Calculated properties

Formula & Space group & Method & Remark & Highest-frequency Γ mode without LO–TO splitting [1/cm] \\
\hline
Ag$_{3}$Cd$_{2}$PO$_{6}$ & C2/m, No. 12 & MACE-MPA-0 (machine-learned potential) & without LO-TO splitting & 659 \\